Crystal  Case  Theory  Shortest Ti-Ti distance [Å]  Shortest Ti-Rh distance [Å]  Bader charge of the Ti solute [e]  Expansion normal to the boundary, relative to the clean one [Å]
Ti at the Σ9 (114)[1-10] symmetric tilt grain boundary in fcc Rh  substitutional at Rh site, 3.26 solute atoms/nm²  r²SCAN  2.69  2.73  1.37  0.04